Calculated properties

r2SCAN run on HoB2C2 in P4/mbm finished: Ho 5d PDOS per atom integrated over occupied states = 1.8, B 2p PDOS per atom integrated over occupied states = 2.3, C 2p PDOS per atom integrated over occupied states = 3.4, occupied C 2p band center relative to the Fermi level = -5.66 eV
r2SCAN run on BaInSi in Imma finished: Si 3p PDOS per atom integrated over occupied states = 3.3, occupied Si 3p band center relative to the Fermi level = -2.98 eV
r2SCAN+rVV10 run on C13H11N3O3S in C2 finished: N 2p PDOS per atom integrated over occupied states = 3.3, centroid of the occupied N 2p PDOS (E_VBM = 0) = -4.96 eV, S 3p PDOS per atom integrated over occupied states = 3.8, centroid of the occupied S 3p PDOS (E_VBM = 0) = -4.17 eV
r2SCAN run on VRuB2 in Pmc21 finished: V 3d PDOS per atom integrated over occupied states = 3.8, occupied V 3d band center relative to the Fermi level = -2.67 eV, Ru 4d PDOS per atom integrated over occupied states = 7.1, occupied Ru 4d band center relative to the Fermi level = -3.75 eV, B 2p PDOS per atom integrated over occupied states = 2.6, occupied B 2p band center relative to the Fermi level = -5.39 eV
r2SCAN run on BiNbSe2 in R-3m finished: Se 4p PDOS per atom integrated over occupied states = 4.4, occupied Se 4p band center relative to the Fermi level = -4.09 eV
r2SCAN run on CsNi(SCN)3 in P21/c finished: N 2p PDOS per atom integrated over occupied states = 3.8, centroid of the occupied N 2p PDOS (E_VBM = 0) = -4.04 eV, S 3p PDOS per atom integrated over occupied states = 4.3, centroid of the occupied S 3p PDOS (E_VBM = 0) = -2.50 eV
r2SCAN run on MgNi5As2 in Immm finished: Ni 3d PDOS per atom integrated over occupied states = 8.9, occupied Ni 3d band center relative to the Fermi level = -2.08 eV, As 4s PDOS per atom integrated over occupied states = 1.7, occupied As 4s band center relative to the Fermi level = -12.64 eV, As 4p PDOS per atom integrated over occupied states = 4.0, occupied As 4p band center relative to the Fermi level = -5.27 eV
r2SCAN+U run on ordered Na2.5Li0.5FeCO7P in Pm finished: Fe 3d PDOS per atom integrated over occupied states = 6.2, centroid of the occupied Fe 3d PDOS (E_VBM = 0) = -3.29 eV, C 2p PDOS per atom integrated over occupied states = 1.4, centroid of the occupied C 2p PDOS (E_VBM = 0) = -7.47 eV, P 3p PDOS per atom integrated over occupied states = 1.1, centroid of the occupied P 3p PDOS (E_VBM = 0) = -6.59 eV
r2SCAN run on KPaO2Se in P4mm finished: K 3p PDOS per atom integrated over occupied states = 6.0, centroid of the occupied K 3p PDOS (E_VBM = 0) = -12.44 eV, Pa 6d PDOS per atom integrated over occupied states = 1.8, centroid of the occupied Pa 6d PDOS (E_VBM = 0) = -3.55 eV, Pa 5f PDOS per atom integrated over occupied states = 1.5, centroid of the occupied Pa 5f PDOS (E_VBM = 0) = -2.51 eV
r2SCAN run on KPdCl2F in P4/mmm finished: K 3p PDOS per atom integrated over occupied states = 6.0, centroid of the occupied K 3p PDOS (E_VBM = 0) = -12.56 eV, Pd 4d PDOS per atom integrated over occupied states = 8.5, centroid of the occupied Pd 4d PDOS (E_VBM = 0) = -2.13 eV, Cl 3p PDOS per atom integrated over occupied states = 5.5, centroid of the occupied Cl 3p PDOS (E_VBM = 0) = -2.91 eV
r2SCAN run on Ti2MoB2 in P4/mbm finished: Ti 3d PDOS per atom integrated over occupied states = 2.8, occupied Ti 3d band center relative to the Fermi level = -1.80 eV, Mo 4d PDOS per atom integrated over occupied states = 5.2, occupied Mo 4d band center relative to the Fermi level = -1.92 eV, B 2p PDOS per atom integrated over occupied states = 2.6, occupied B 2p band center relative to the Fermi level = -2.84 eV
r2SCAN run on Y2Pd2In in C2/c finished: Y 4d PDOS per atom integrated over occupied states = 1.9, occupied Y 4d band center relative to the Fermi level = -2.26 eV, Pd 4d PDOS per atom integrated over occupied states = 9.3, occupied Pd 4d band center relative to the Fermi level = -3.42 eV, In 5s PDOS per atom integrated over occupied states = 1.2, occupied In 5s band center relative to the Fermi level = -6.08 eV
r2SCAN run on Ca5Al2Ge2N8 in Pbcn finished: Al 3p PDOS per atom integrated over occupied states = 1.0, centroid of the occupied Al 3p PDOS (E_VBM = 0) = -3.15 eV, Ge 4s PDOS per atom integrated over occupied states = 1.0, centroid of the occupied Ge 4s PDOS (E_VBM = 0) = -10.67 eV, Ge 4p PDOS per atom integrated over occupied states = 1.2, centroid of the occupied Ge 4p PDOS (E_VBM = 0) = -4.08 eV
r2SCAN+U run on Tm2CuB4O10 in P21/c finished: O 2p PDOS per atom integrated over occupied states = 4.9, centroid of the occupied O 2p PDOS (E_VBM = 0) = -3.47 eV
r2SCAN run on HfZr8 in I4/mmm finished: Hf 5d PDOS per atom integrated over occupied states = 3.0, occupied Hf 5d band center relative to the Fermi level = -1.46 eV, Zr 4d PDOS per atom integrated over occupied states = 3.1, occupied Zr 4d band center relative to the Fermi level = -1.40 eV
r2SCAN+rVV10 run on C8H18F6O6P2S2 in R-3m finished: O 2p PDOS per atom integrated over occupied states = 4.9, centroid of the occupied O 2p PDOS (E_VBM = 0) = -2.39 eV, S 3p PDOS per atom integrated over occupied states = 1.4, centroid of the occupied S 3p PDOS (E_VBM = 0) = -5.66 eV, F 2p PDOS per atom integrated over occupied states = 5.1, centroid of the occupied F 2p PDOS (E_VBM = 0) = -5.61 eV
r2SCAN+rVV10 run on Y8SiTe4Se3 in R-3m finished: Y 4d PDOS per atom integrated over occupied states = 2.2, Si 3p PDOS per atom integrated over occupied states = 3.2, occupied Si 3p band center relative to the Fermi level = -2.32 eV, Te 5s PDOS per atom integrated over occupied states = 1.6, occupied Te 5s band center relative to the Fermi level = -12.58 eV, Te 5p PDOS per atom integrated over occupied states = 4.6
r2SCAN run on Ba2Au2In in P4/mbm finished: In 5p PDOS per atom integrated over occupied states = 2.6, occupied In 5p band center relative to the Fermi level = -1.40 eV
r2SCAN run on Ca2AgGe2 in P4/mbm finished: Ag 4d PDOS per atom integrated over occupied states = 9.8, occupied Ag 4d band center relative to the Fermi level = -4.96 eV, Ge 4s PDOS per atom integrated over occupied states = 1.7, occupied Ge 4s band center relative to the Fermi level = -8.20 eV, Ge 4p PDOS per atom integrated over occupied states = 3.6, occupied Ge 4p band center relative to the Fermi level = -2.10 eV
r2SCAN run on SrLaMg10 in Pmmm finished: La 5d PDOS per atom integrated over occupied states = 3.0, occupied La 5d band center relative to the Fermi level = -1.16 eV, La 4f PDOS per atom integrated over occupied states = 0.1, occupied La 4f band center relative to the Fermi level = -0.82 eV
r2SCAN run on Ba4InNb3O12 in Im-3m finished: Nb 4d PDOS per atom integrated over occupied states = 2.8, occupied Nb 4d band center relative to the Fermi level = -5.64 eV, O 2p PDOS per atom integrated over occupied states = 5.0, occupied O 2p band center relative to the Fermi level = -5.23 eV
r2SCAN+rVV10 run on C10H11AuIN3 in P-1 finished: Au 5d PDOS per atom integrated over occupied states = 9.6, centroid of the occupied Au 5d PDOS (E_VBM = 0) = -2.89 eV, C 2p PDOS per atom integrated over occupied states = 2.8, centroid of the occupied C 2p PDOS (E_VBM = 0) = -5.76 eV, N 2p PDOS per atom integrated over occupied states = 2.9, centroid of the occupied N 2p PDOS (E_VBM = 0) = -5.89 eV
r2SCAN run on Zr5SnSb2 in I4/mcm finished: Zr 4d PDOS per atom integrated over occupied states = 3.2, occupied Zr 4d band center relative to the Fermi level = -1.82 eV, Sn 5s PDOS per atom integrated over occupied states = 1.3, occupied Sn 5s band center relative to the Fermi level = -8.44 eV, Sn 5p PDOS per atom integrated over occupied states = 2.9, occupied Sn 5p band center relative to the Fermi level = -3.37 eV
r2SCAN run on Pt4BiP in C2/m finished: P 3p PDOS per atom integrated over occupied states = 3.3, occupied P 3p band center relative to the Fermi level = -6.10 eV
r2SCAN run on ErIrSn in P-62m finished: Er 5d PDOS per atom integrated over occupied states = 2.1, occupied Er 5d band center relative to the Fermi level = -2.70 eV, Ir 5d PDOS per atom integrated over occupied states = 8.1, occupied Ir 5d band center relative to the Fermi level = -2.52 eV, Sn 5s PDOS per atom integrated over occupied states = 1.3, occupied Sn 5s band center relative to the Fermi level = -8.01 eV
r2SCAN+rVV10 run on C4H5N9Zn in P21/c finished: Zn 3d PDOS per atom integrated over occupied states = 9.9, centroid of the occupied Zn 3d PDOS (E_VBM = 0) = -4.91 eV, C 2p PDOS per atom integrated over occupied states = 2.6, centroid of the occupied C 2p PDOS (E_VBM = 0) = -5.54 eV, N 2p PDOS per atom integrated over occupied states = 3.4, centroid of the occupied N 2p PDOS (E_VBM = 0) = -4.25 eV
r2SCAN run on Ta2Fe in P-3m1 finished: Ta 5d PDOS per atom integrated over occupied states = 4.1, occupied Ta 5d band center relative to the Fermi level = -2.24 eV, Fe 3d PDOS per atom integrated over occupied states = 6.8, occupied Fe 3d band center relative to the Fermi level = -2.16 eV
r2SCAN run on Pd9ZnBi2 in P4/mmm finished: Pd 4d PDOS per atom integrated over occupied states = 9.4, occupied Pd 4d band center relative to the Fermi level = -2.59 eV, Zn 3d PDOS per atom integrated over occupied states = 10, occupied Zn 3d band center relative to the Fermi level = -6.86 eV, Bi 6s PDOS per atom integrated over occupied states = 1.7, occupied Bi 6s band center relative to the Fermi level = -11.19 eV
r2SCAN run on NaNb6O15F in Amm2 finished: Nb 4d PDOS per atom integrated over occupied states = 2.4, centroid of the occupied Nb 4d PDOS (E_VBM = 0) = -3.96 eV, O 2p PDOS per atom integrated over occupied states = 4.8, centroid of the occupied O 2p PDOS (E_VBM = 0) = -2.52 eV, F 2p PDOS per atom integrated over occupied states = 5.5, centroid of the occupied F 2p PDOS (E_VBM = 0) = -6.58 eV
r2SCAN run on TmZnGa in P63/mmc finished: Tm 5d PDOS per atom integrated over occupied states = 2.3, occupied Tm 5d band center relative to the Fermi level = -2.39 eV, Zn 3d PDOS per atom integrated over occupied states = 9.9, occupied Zn 3d band center relative to the Fermi level = -7.57 eV, Ga 4s PDOS per atom integrated over occupied states = 1.2, occupied Ga 4s band center relative to the Fermi level = -6.81 eV
r2SCAN+rVV10 run on SrAs2 in Pnma finished: As 4s PDOS per atom integrated over occupied states = 1.7, occupied As 4s band center relative to the Fermi level = -11.01 eV, As 4p PDOS per atom integrated over occupied states = 3.8, occupied As 4p band center relative to the Fermi level = -3.14 eV
r2SCAN run on Ag2Au4Ga in Cmmm finished: Ag 4d PDOS per atom integrated over occupied states = 9.9, occupied Ag 4d band center relative to the Fermi level = -4.52 eV, Au 5d PDOS per atom integrated over occupied states = 9.7, occupied Au 5d band center relative to the Fermi level = -4.75 eV, Ga 4s PDOS per atom integrated over occupied states = 1.4, occupied Ga 4s band center relative to the Fermi level = -7.04 eV